First-principles data

PBEsol run on 4H-Ge(0001), d_slab = 6.7 Å, hydrogen termination finished: surface energy relative to the bulk and H2 molecules = 0.288 J/m²
PBEsol run on 2H-Si0.5Ge0.5(10-10), d_slab = 13.5 Å, hydrogen termination (remark: doubtful) finished: surface energy relative to the bulk and H2 molecules = 0.266 J/m²
vdW-DF run on β-SiC(110), d_slab = 13.9 Å, hydrogen termination (remark: doubtful: it includes the strain energy of another functional's geometry) finished: surface energy relative to the bulk and H2 molecules = -0.053 J/m²